DFT results

| compound | space group | method | result |
|---|---|---|---|
| GaPt3Rh | Cmcm | DFT (r2SCAN) | number of electrons in occupied 4d states per Rh atom 8.3; normalized first moment of the occupied Rh 4d projected density of states about E_F -2.61 eV; number of electrons in occupied 5d states per Pt atom 8.9; normalized first moment of the occupied Pt 5d projected density of states about E_F -3.63 eV; number of electrons in occupied 4s states per Ga atom 1.2; normalized first moment of the occupied Ga 4s projected density of states about E_F -7.71 eV |
| MnKHP3O10 | C2/c | r²SCAN+U | minimum hydrogen–oxygen bond distance d_min 1.20 angstrom; minimum phosphorus–oxygen bond distance d_min 1.49 angstrom; minimum manganese–oxygen bond distance d_min 1.92 angstrom; minimum potassium–oxygen bond distance d_min 2.86 angstrom |
| IrKCs2O6 | Fm-3m | hybrid DFT (HSE06) | theoretical direct gap E_g^dir 1.56 eV; theoretical E_g (with SOC) 1.48 eV; theoretical minimum vertical band gap in the presence of SOC 1.49 eV |
| Sr3Au2 | P4/mbm | DFT (r2SCAN) | density of states at the Fermi energy 0.75 per eV per atom |
| AlCuY2 | Amm2 | DFT (r2SCAN) | number of electrons in occupied 4d states per Y atom 2.0; normalized first moment of the occupied Y 4d projected density of states about E_F -1.52 eV; number of electrons in occupied 3d states per Cu atom 9.7; normalized first moment of the occupied Cu 3d projected density of states about E_F -3.09 eV; number of electrons in occupied 3p states per Al atom 2.6; normalized first moment of the occupied Al 3p projected density of states about E_F -1.78 eV |
| Al5InCa5 | P-6m2 | DFT (r2SCAN) | nearest-neighbour Al–Al distance 2.69 angstrom; minimum calcium–aluminum bond distance d_min 3.05 angstrom; minimum calcium–indium bond distance d_min 3.23 angstrom |
| NiY5 | C2/m | DFT (r2SCAN) | density of states at the Fermi energy 0.83 per eV per atom |
| Ag2UO2(SeO3)2 | P21/c | hybrid DFT (HSE06) | theoretical direct gap E_g^dir 3.27 eV; theoretical E_g (with SOC) 3.01 eV; theoretical minimum vertical band gap in the presence of SOC 3.01 eV |
| GaAuMg | Pnma | DFT (r2SCAN) | density of states at the Fermi energy 0.30 per eV per atom |
| NdAu2Al2 | P4/nmm | DFT (r2SCAN) | 11 component of the elastic stiffness tensor in Voigt notation 172 GPa; 12 component of the elastic stiffness tensor in Voigt notation 60.3 GPa; 13 component of the elastic stiffness tensor in Voigt notation 89.7 GPa; 33 component of the elastic stiffness tensor in Voigt notation 157 GPa; 44 component of the elastic stiffness tensor in Voigt notation 50.6 GPa; 66 component of the elastic stiffness tensor in Voigt notation 34.1 GPa |
| RhCoSr2O6 | C2/m | DFT (r2SCAN) | average cobalt spin moment with its induced spin polarisation included 5.98 μ_B |
| GaCa2SbO6 | P21/c | DFT (r2SCAN) | electric field gradient V_zz at Ca -2.43 ×10²¹ V/m²; EFG asymmetry parameter η at the Ca site 0.28; absolute value of the nuclear quadrupole coupling constant of calcium 2.40 MHz; highest NQR transition frequency for Ca 0.510 MHz; electric field gradient V_zz at Ga -0.63 ×10²¹ V/m²; EFG asymmetry parameter η at the Ga site 0.32 |
| Sn2Pd9Ta | P4/mmm | DFT (r2SCAN) | density of states at the Fermi energy 0.26 per eV per atom |
| Pt3MnY2Si4 | P-4m2 | DFT (r2SCAN) | volume per atom 17 Å3/atom |
| Y6MgZn2 | Immm | DFT (r2SCAN) | resistivity–mean free path product along the worst axis 56.9 ×10⁻¹⁶ Ω m² |
| natrochalcite-type Cu2RbH3Se2O10 | - | r²SCAN+U | net magnetization 0.11 T |